First-principles data

Q: What does LDA give for V3Ba2O9 in P21?
A: The maximum atom-resolved spin moment is 0.877 μB.

Q: What does r2SCAN give for the (111) surface of Cs2UBr6 in Fm-3m (6.4 Å film)?
A: The maximum atom-resolved spin moment is 2.087 μB.

Q: What does BEEF-vdW give for MoFr2OCl5(100) surface in I4mm (slab thickness = 14.5 Å)?
A: The maximum atom-resolved spin moment is 0.832 μB.

Task: estimate the PBEsol result for a bromine-on-sulfur substitution (next to 1 Cr, 2 Ga and 1 Mg) in GaCrMgS4 in Imma (1 out of 16).
Answer: maximum atom-resolved spin moment 2.637 μB

Q: What does sX-LDA give for FeFr3F6(110) surface in Fm-3m (slab thickness = 13.5 Å)?
A: The maximum atom-resolved spin moment is 4.601 μB.

Q: What does r2SCAN give for a fluorine-on-oxygen substitution (3-fold site) in OsCsNO3 in Pnma (1 out of 12) (remark: doubtful)?
A: The maximum atom-resolved spin moment is 0.308 μB.

Q: What does HISS give for the (001) surface of TlNiO3 in Pnma (5.2 Å film)?
A: The maximum atom-resolved spin moment is 0.975 μB.

Q: What does r2SCAN give for a neutral gallium-on-tellurium antisite defect (site 6 of 6) in a sheet of Ga2InTe3 (36-site supercell)?
A: The maximum atom-resolved spin moment is 0.170 μB.

Task: estimate the WC result for a film, in (001) orientation, of CeSbTe (thickness of about 9 Å, with substitution of the outermost Te by S).
Answer: maximum atom-resolved spin moment 0.709 μB

Q: What does HSE06 give for V3Se4 in C2/m?
A: The maximum atom-resolved spin moment is 2.222 μB.

Task: estimate the r2SCAN result for CrRb3H6(110) surface in Fm-3m (slab thickness = 12.3 Å).
Answer: maximum atom-resolved spin moment 2.346 μB

Q: What does PBEsol give for the (001) surface of Fe2Pt4Pd3 in C2/m (15.4 Å film) (remark: doubtful: the result may have an error that comes from the set-up or the analysis)?
A: The maximum atom-resolved spin moment is 3.260 μB.

Task: estimate the r2SCAN result for V2Y2O7(110) surface in C2/m (slab thickness = 16.0 Å).
Answer: maximum atom-resolved spin moment 1.270 μB

Q: What does HSE06 give for a neutral germanium vacancy defect (site 1 of 2) in SnSiGe2 in Pmc21 (32-site supercell)?
A: The maximum atom-resolved spin moment is 0.139 μB.

Task: estimate the TASK result for a neutral N vacancy (site 3 of 7) in InGa4Al2N7 in Cm (42-atom cell).
Answer: maximum atom-resolved spin moment 0.132 μB

Q: What does HISS give for a neutral oxygen vacancy defect (next to 1 Co, 2 Cr and 1 Fe) in FeCrCoO4 in Imma (28-site supercell) (remark: not the ground state)?
A: The maximum atom-resolved spin moment is 4.110 μB.

Task: estimate the r2SCAN+D3(BJ) result for NdBr3 (neodymium bromide) in Cmcm.
Answer: maximum atom-resolved spin moment 3.032 μB

Task: estimate the sX-LDA result for VTa2O6(100) surface in P42/mnm (slab thickness = 9.5 Å) (remark: not the ground state).
Answer: maximum atom-resolved spin moment 2.696 μB

Q: What does r2SCAN+D3(BJ) give for Mg16PSe15 in Imm2?
A: The maximum atom-resolved spin moment is 0.326 μB.

Q: What does HSE06 give for a molybdenum-on-germanium substitution in Zr3GeO8 in I-42m (1 out of 4) (remark: doubtful: differences from other cells or methods may come from unequal k-meshes, smearings or other settings)?
A: The maximum atom-resolved spin moment is 1.184 μB.

Task: estimate the optB88-vdW result for HFeO2 in P1.
Answer: maximum atom-resolved spin moment 3.637 μB
Experiment gives HFeO2 (goethite, Pnma) an ordered moment of 3.8 μB (for Fe).

Q: What does HSE06 give for TiMn2Se4(010) surface in Cm (slab thickness = 5.2 Å) (remark: doubtful: the cells may be in different spin or electronic states, so their differences needn't come from the stated change)?
A: The maximum atom-resolved spin moment is 4.470 μB.

Q: What does r2SCAN+D3(BJ) give for an isolated sheet of NiPSe3 (nickel phosphorus triselenide) in R-3 (layer number N = 1) (remark: not the ground state)?
A: The maximum atom-resolved spin moment is 1.342 μB.

Task: estimate the r2SCAN+rVV10 result for a neutral Y vacancy in a sheet of YHBrI (36-atom cell) (remark: doubtful: differences from other cells or methods may come from unequal k-meshes, smearings or other settings).
Answer: maximum atom-resolved spin moment 0.478 μB